Simulation summary

bare (0001) face of ruthenium, reaction [C4H6O]H* + RuO4 → [C4H6O]ORuO2(OH)* at a full inhibitor layer of butanal (bound by butanal → C4H7O* + ½ H2; 3.8 per nm²), 1.57 nm² cell, gas at 10 Pa; transition-state theory on optB88-vdW//r²SCAN+rVV10 (remark: not checked against measurements; its electronic state is in doubt; the adsorbed precursor is ionized, so this holds only at about one per cell; with estimated vibrations); log10 of the site-normalised net rate (s⁻¹) at 150 °C, parallel reactions not considered: 4.2; log10 of the site-normalised net rate (s⁻¹) at 250 °C, parallel reactions not considered: 4.1; log10 of the site-normalised net rate (s⁻¹) at 350 °C, parallel reactions not considered: 3.4
amorphous SiO2 with 4.1 OH per nm², reaction toluidine → C7H8N* + H* (by N-H scission, opening one of the surface's Si-O bonds; toluidine = p-toluidine), 1.45 nm² cell, gas at 10 Pa; transition-state theory on r²SCAN+rVV10 (remark: this method missed its lab check on sticking probabilities; one patch of a glass that a learned potential made; the product can fall back, so it assumes a further step that takes 1 s; the slab has a lower form; with estimated vibrations); log10 of the site-normalised net rate (s⁻¹) at 150 °C, parallel reactions not considered: -11.5; log10 of the site-normalised net rate (s⁻¹) at 250 °C, parallel reactions not considered: -12.2; log10 of the site-normalised net rate (s⁻¹) at 350 °C, parallel reactions not considered: -12.7; log10 of the site-normalised net rate (s⁻¹) at 450 °C, parallel reactions not considered: -13.0
Cu2O(100) with 5.6 bridging OH per 100 Å² (model for the native oxide on copper), reaction HfCl4 → HfCl3* + Cl* at a full inhibitor layer of 3-hexyne (bound by hexyne + H* → C6H11*; 2.8 per nm²), less one molecule per cell,, 1.43 nm² cell, gas at 10 Pa; transition-state theory on HSE06-D3(BJ)//r²SCAN+rVV10 (remark: not checked against measurements; from a constrained structure, not a true saddle; the product can fall back, so it assumes a further step that takes 1 s; with estimated vibrations); log10 of the site-normalised net rate (s⁻¹) at 150 °C, parallel reactions not considered: 4.2; log10 of the site-normalised net rate (s⁻¹) at 250 °C, parallel reactions not considered: 4.1; log10 of the site-normalised net rate (s⁻¹) at 350 °C, parallel reactions not considered: 2.3
amorphous HfO2 with 6.7 OH/nm², reaction O-H* + Ru(EtCp)(dmpd) → O-Ru(EtCp)* + Hdmpd (Ru(EtCp)(dmpd) = (2,4-dimethylpentadienyl)(ethylcyclopentadienyl)ruthenium), 1.19 nm² cell, gas at 10 Pa; transition-state theory on optB88-vdW//r²SCAN+rVV10 (remark: r2SCAN+rVV10 missed its lab check on sticking probabilities; one patch of a glass that a learned potential made); log10 of the site-normalised net rate (s⁻¹) at 150 °C, parallel reactions not considered: -2.4; log10 of the site-normalised net rate (s⁻¹) at 250 °C, parallel reactions not considered: -0.3; log10 of the site-normalised net rate (s⁻¹) at 350 °C, parallel reactions not considered: -0.5; log10 of the site-normalised net rate (s⁻¹) at 450 °C, parallel reactions not considered: -0.7
β-Si3N4(0001) with surface group densities of 6.0 nm⁻² (OH) and 6.0 nm⁻² (NH), reaction O-H* + Ru(EtCp)(dmpd) → O-Ru(EtCp)* + Hdmpd (Ru(EtCp)(dmpd) = (2,4-dimethylpentadienyl)(ethylcyclopentadienyl)ruthenium), 1.50 nm² cell, gas at 10 Pa; transition-state theory on rev-vdW-DF2//r²SCAN+rVV10 (remark: this method missed its lab check on sticking probabilities; the slab has a lower form); log10 of the site-normalised net rate (s⁻¹) at 150 °C, parallel reactions not considered: -8.7; log10 of the site-normalised net rate (s⁻¹) at 250 °C, parallel reactions not considered: -5.9; log10 of the site-normalised net rate (s⁻¹) at 350 °C, parallel reactions not considered: -4.1; log10 of the site-normalised net rate (s⁻¹) at 450 °C, parallel reactions not considered: -3.3
clean TiN(100) surface, reaction TiCl4 → TiCl3* + Cl* at a full inhibitor layer of acetylacetone (enol) (bound by Hacac → C5H7O2* + ½ H2; 3.4 per nm²), 1.78 nm² cell, gas at 10 Pa; transition-state theory on rev-vdW-DF2//r²SCAN+rVV10 (remark: not checked against measurements; the adsorbed precursor is ionized, so this holds only at about one per cell; the product can fall back, so it assumes a further step that takes 1 s; with estimated vibrations); log10 of the site-normalised net rate (s⁻¹) at 150 °C, parallel reactions not considered: -15.5; log10 of the site-normalised net rate (s⁻¹) at 250 °C, parallel reactions not considered: -15.1; log10 of the site-normalised net rate (s⁻¹) at 350 °C, parallel reactions not considered: -14.8
amorphous Al2O3 substrate (OH density 7.2/nm²) after the Mo(NtBu)2(NMe2)2 precursor chemisorbs on O-H* and loses one amido ligand as dimethylamine to leave O-Mo(NtBu)2(NMe2)*, reaction Mo(NtBu)2(NMe2)* + H2 → MoH(NtBu)(NHtBu)(NMe2)*, 2.22 nm² cell, gas at 10 Pa; transition-state theory on ωB97M-V//r²SCAN+rVV10 (remark: not checked against measurements; one patch of a glass that a learned potential made; the precursor's own reaction is doubtful; the product can fall back, so it assumes a further step that takes 1 s; the slab has a lower form; with estimated vibrations); log10 of the site-normalised net rate (s⁻¹) at 150 °C, parallel reactions not considered: -17.7; log10 of the site-normalised net rate (s⁻¹) at 250 °C, parallel reactions not considered: -13.8; log10 of the site-normalised net rate (s⁻¹) at 350 °C, parallel reactions not considered: -11.7; log10 of the site-normalised net rate (s⁻¹) at 450 °C, parallel reactions not considered: -11.5
bare W(110), reaction MoOCl4 → MoOCl3* + Cl* at a full inhibitor layer of acetylacetone (enol) (bound by Hacac → C5H7O2* + ½ H2; 2.7 per nm²), less one molecule per cell,, 1.48 nm² cell, gas at 10 Pa; transition-state theory on r²SCAN+rVV10 (remark: not checked against measurements; other bonds change too; the product can fall back, so it assumes a further step that takes 1 s; with estimated vibrations); log10 of the site-normalised net rate (s⁻¹) at 250 °C, parallel reactions not considered: 1.6; log10 of the site-normalised net rate (s⁻¹) at 400 °C, parallel reactions not considered: 1.2; log10 of the site-normalised net rate (s⁻¹) at 550 °C, parallel reactions not considered: 1.0
bare (110) face of molybdenum, reaction [C4H7O]* + Ru(tmm)(CO)3 → [C4H7O]Ru(tmm)(CO)2* + CO (Ru(tmm)(CO)3 = tricarbonyl(trimethylenemethane)ruthenium) at a full inhibitor layer of butanal (bound by butanal → C4H7O* + ½ H2; 5.9 per nm²), 1.54 nm² cell, gas at 10 Pa; transition-state theory on r²SCAN+rVV10 (remark: not checked against measurements; a structure isn't fully relaxed; from a constrained structure, not a true saddle; the final products' energy is unknown; with estimated vibrations); log10 of the site-normalised net rate (s⁻¹) at 150 °C, parallel reactions not considered: -55.9; log10 of the site-normalised net rate (s⁻¹) at 250 °C, parallel reactions not considered: -45.8; log10 of the site-normalised net rate (s⁻¹) at 350 °C, parallel reactions not considered: -38.9
bare Cu(111), reaction [C2F3O2]* + HfCp(NMe2)3 → NMe2* + [C2F3O2]Hf(C5H5)(NMe2)2* (HfCp(NMe2)3 = (cyclopentadienyl)tris(dimethylamido)hafnium) at a full inhibitor layer of CF3COOH (bound by CF3COOH → C2O2F3* + ½ H2; 6.1 per nm²), less one molecule per cell,, 1.48 nm² cell, gas at 10 Pa; transition-state theory on optB88-vdW//r²SCAN+rVV10 (remark: not checked against measurements; from a constrained structure, not a true saddle; the adsorbed precursor is ionized, so this holds only at about one per cell; with estimated vibrations); log10 of the site-normalised net rate (s⁻¹) at 150 °C, parallel reactions not considered: -8.2; log10 of the site-normalised net rate (s⁻¹) at 250 °C, parallel reactions not considered: -7.1; log10 of the site-normalised net rate (s⁻¹) at 350 °C, parallel reactions not considered: -6.3
amorphous TiO2 with 4.1 OH/nm², reaction O-H* + Ru(tmm)(CO)3 → O-Ru(CO)3(tmm·H)* (Ru(tmm)(CO)3 = tricarbonyl(trimethylenemethane)ruthenium) at a full inhibitor layer of butylphosphonic acid (bound by BuPO3H2 + OH* → PC4H10O3* + H2O; 3.4 per nm²), 1.46 nm² cell, gas at 10 Pa; transition-state theory on r²SCAN+rVV10 (remark: not checked against measurements; from a constrained structure, not a true saddle; one patch of a glass that a learned potential made; the final products' energy is unknown; with estimated vibrations); log10 of the site-normalised net rate (s⁻¹) at 150 °C, parallel reactions not considered: -63.1; log10 of the site-normalised net rate (s⁻¹) at 250 °C, parallel reactions not considered: -51.2; log10 of the site-normalised net rate (s⁻¹) at 350 °C, parallel reactions not considered: -43.1